Computed values

Sr3Cu2O5 (Immm, No. 71), at 600 K; r²SCAN; 50% thermal conductivity accumulation frequency: 78 1/cm; 90% thermal conductivity accumulation frequency: 240 1/cm
CuGaTeSe (I2_12_12_1, No. 24), at 600 K; r2SCAN+rVV10; 50% thermal conductivity accumulation frequency: 33 1/cm; 90% thermal conductivity accumulation frequency: 73 1/cm
Sc3Te2S2 (C2/m, No. 12), at 600 K; r²SCAN; 50% thermal conductivity accumulation frequency: 55 1/cm; 90% thermal conductivity accumulation frequency: 115 1/cm
Ge2SeS (R3m), at 300 K; r2SCAN+rVV10; 50% thermal conductivity accumulation frequency: 65 1/cm; 90% thermal conductivity accumulation frequency: 109 1/cm
germanium(II) oxide (Pmn2_1, No. 31), at 300 K; r2SCAN+rVV10; 50% thermal conductivity accumulation frequency: 54 1/cm; 90% thermal conductivity accumulation frequency: 161 1/cm
CrMoF6 (R-3, No. 148), at 600 K; r2SCAN+U; 50% thermal conductivity accumulation frequency: 65 1/cm; 90% thermal conductivity accumulation frequency: 200 1/cm
Hf(P2S6)2 (I4_1/a, No. 88), at 300 K; r²SCAN; 50% thermal conductivity accumulation frequency: 40 1/cm; 90% thermal conductivity accumulation frequency: 156 1/cm
CrGeNbO6 (P42nm), at 300 K; r2SCAN+U; 50% thermal conductivity accumulation frequency: 98 1/cm; 90% thermal conductivity accumulation frequency: 261 1/cm
MgFeGe2O6 (C2/c, No. 15), at 300 K; r2SCAN+U; 50% thermal conductivity accumulation frequency: 69 1/cm; 90% thermal conductivity accumulation frequency: 184 1/cm
BaSrBi2O6 (P2_1, No. 4), at 300 K; r²SCAN; 50% thermal conductivity accumulation frequency: 43 1/cm; 90% thermal conductivity accumulation frequency: 345 1/cm
delta-aluminum oxide hydroxide (Pmn2_1, No. 31), at 300 K; r²SCAN; 50% thermal conductivity accumulation frequency: 207 1/cm; 90% thermal conductivity accumulation frequency: 412 1/cm
NaCl-type strontium telluride, at 600 K; r2SCAN+rVV10; 50% thermal conductivity accumulation frequency: 59 1/cm; 90% thermal conductivity accumulation frequency: 93 1/cm
GeSiSe3 (P-31m), at 300 K; r2SCAN+rVV10; 50% thermal conductivity accumulation frequency: 34 1/cm; 90% thermal conductivity accumulation frequency: 81 1/cm
KSrBe2(BO3)2F (P6_3/m, No. 176), at 300 K; r²SCAN; 50% thermal conductivity accumulation frequency: 118 1/cm; 90% thermal conductivity accumulation frequency: 592 1/cm
Zn2BeO3 (Imm2, No. 44), at 300 K; r²SCAN; 50% thermal conductivity accumulation frequency: 83 1/cm; 90% thermal conductivity accumulation frequency: 184 1/cm
ErOF (R-3m), at 300 K; r²SCAN; 50% thermal conductivity accumulation frequency: 69 1/cm; 90% thermal conductivity accumulation frequency: 195 1/cm
Sr4N2HBr (R-3m, No. 166), at 300 K; r²SCAN; 50% thermal conductivity accumulation frequency: 67 1/cm; 90% thermal conductivity accumulation frequency: 136 1/cm
double perovskite Ca2AlTaO6, at 600 K; r²SCAN; 50% thermal conductivity accumulation frequency: 84 1/cm; 90% thermal conductivity accumulation frequency: 381 1/cm
ZnCoCr4O8 (F-43m, No. 216), at 600 K; r2SCAN+U; 50% thermal conductivity accumulation frequency: 81 1/cm; 90% thermal conductivity accumulation frequency: 239 1/cm
CdAlBiTe (R3m, No. 160), at 300 K; r2SCAN+rVV10; 50% thermal conductivity accumulation frequency: 30 1/cm; 90% thermal conductivity accumulation frequency: 62 1/cm
BSe (R-3m), at 600 K; r2SCAN+rVV10; 50% thermal conductivity accumulation frequency: 126 1/cm; 90% thermal conductivity accumulation frequency: 205 1/cm
AgInGa4Te8 (C2, No. 5), at 600 K; r2SCAN+rVV10; 50% thermal conductivity accumulation frequency: 24 1/cm; 90% thermal conductivity accumulation frequency: 52 1/cm
magnesium selenide (P6_3/m, No. 176), at 300 K; r2SCAN+rVV10; 50% thermal conductivity accumulation frequency: 37 1/cm; 90% thermal conductivity accumulation frequency: 114 1/cm
Mo5Ge3 (I4/mcm, No. 140), at 600 K; r²SCAN; 50% thermal conductivity accumulation frequency: 85 1/cm; 90% thermal conductivity accumulation frequency: 203 1/cm
magnesium orthovanadate (Cmce, No. 64), at 300 K; r²SCAN; 50% thermal conductivity accumulation frequency: 87 1/cm; 90% thermal conductivity accumulation frequency: 204 1/cm
Ba2LaInS5 (Cmc21), at 600 K; r2SCAN+rVV10; 50% thermal conductivity accumulation frequency: 51 1/cm; 90% thermal conductivity accumulation frequency: 117 1/cm
yttrium borate (R-3c, No. 167), at 600 K; r²SCAN; 50% thermal conductivity accumulation frequency: 83 1/cm; 90% thermal conductivity accumulation frequency: 224 1/cm
ilmenite sodium antimonate, at 600 K; r²SCAN; 50% thermal conductivity accumulation frequency: 75 1/cm; 90% thermal conductivity accumulation frequency: 174 1/cm
Na5AmO6 (C2/m), at 300 K; r²SCAN; 50% thermal conductivity accumulation frequency: 69 1/cm; 90% thermal conductivity accumulation frequency: 478 1/cm
Co2GeS4 (Fd-3m, No. 227), at 600 K; r²SCAN; 50% thermal conductivity accumulation frequency: 71 1/cm; 90% thermal conductivity accumulation frequency: 191 1/cm
Y3VO6 (Cmc2_1, No. 36), at 300 K; r2SCAN+U; 50% thermal conductivity accumulation frequency: 59 1/cm; 90% thermal conductivity accumulation frequency: 180 1/cm
BiSbTe3 (P2/m, No. 10), at 300 K; r2SCAN+rVV10; 50% thermal conductivity accumulation frequency: 23 1/cm; 90% thermal conductivity accumulation frequency: 78 1/cm